formula	case	method	remark	log10 of the fractional coverage of physisorbed or chemisorbed intact molecules in equilibrium with the gas at 250 °C, not counting reactions
amorphous SiO<sub>2</sub> with 4.1 OH/nm²	tetrakis(tert-butoxo)hafnium adsorbed on a full inhibitor layer of bis(dimethylamino)dimethylsilane (bound by SiMe2(NMe2)2 + H* → SiC4H12N* + C2H7N; 2.1 per nm²), less one molecule per cell,, 1.45 nm² cell, gas at 10 Pa	transition-state theory on HSE06-D3(BJ)//r2SCAN+rVV10	not checked against measurements; crowded by its periodic images; one patch of a glass that a learned potential made; the reference layer relaxed to a lower form; the slab has a lower form; with estimated vibrations	-7.1